First-principles data

| formula | symmetry | case | theory | remark | result | measured |
|---|---|---|---|---|---|---|
| Ni4Nb2O9 | C2/c | - | r2SCAN+U | - | formation energy -2.01 eV/atom | - |
| orthorhombic IrMgCsF₆ | Imma, No. 74 | - | r2SCAN | - | formation energy -2.71 eV/atom | - |
| orthorhombic InO₂H | Pmn2₁, No. 31 | - | PBE | - | rigidity modulus 60 GPa; Young's modulus (Y) 153 GPa | - |
| trigonal ZnSrSbH | P3m1, No. 156 | - | HSE06 | - | net magnetization 0.00 Bohr magnetons per atom | - |
| ZrNiB4 | P-62m | - | PBE | - | net magnetization 0.00 Bohr magnetons per atom | - |
| rhombohedral AlFe₄VTi₂ | R3̄m, No. 166 | - | r2SCAN | - | net magnetization 0.00 Bohr magnetons per atom | - |
| rhombohedral PtF₃ | R3̄, No. 148 | - | r2SCAN | - | maximum local magnetic moment 1.24 μ_B; Js 0.22 T; energy by which FM order is favored over the best competing order 6 meV per magnetic atom | saturation moment per atom 0.2 μB (LiSbF6 type, 4.2 K, magnetization vs 1/H) |
| Cr2SeSBr | Pnma | - | r2SCAN | - | density 4.10 g cm⁻³; energy of cohesion 3.67 eV/atom | - |
| orthorhombic CoLi₂Cl₄ | Cmmm, No. 65 | - | r2SCAN+U+rVV10 | - | computed band gap 3.25 eV | - |
| cubic IrMg | Pm3̄m, No. 221 | - | r2SCAN | - | density 12.19 g cm⁻³; energy of cohesion 4.71 eV/atom; density of states at the Fermi level 0.747 per eV per atom | - |
| cubic NiPCl₈ | F4̄3m, No. 216 | double counting: following, kelvin: 600 | PBEsol+DMFT at 600 K | - | relative spectral weight of the magnetic ions at the poorer edge of that gap 8 % | - |
| sulphotsumoite (Bi₃Te₂S) | - | - | vdW-DF-cx | - | net magnetization 0.00 Bohr magnetons per atom | - |
| NiCo2O2F4 | P42/mnm | - | r2SCAN+U | - | maximum local magnetic moment 1.93 μ_B; Js 0.73 T; energy by which FM order is favored over the best competing order 1 meV per magnetic atom | - |
| monoclinic VMn₅O₈ | C2/m, No. 12 | - | r2SCAN+U | the magnetic order is undecided | net magnetization 0.14 Bohr magnetons per atom | - |
| monoclinic ZnRb₂Br₄ | P2₁/m, No. 11 | - | r2SCAN+rVV10 | - | net magnetization 0.00 Bohr magnetons per atom | - |
| VCrP | P4/nmm | - | PBE | - | formation energy -0.63 eV/atom | - |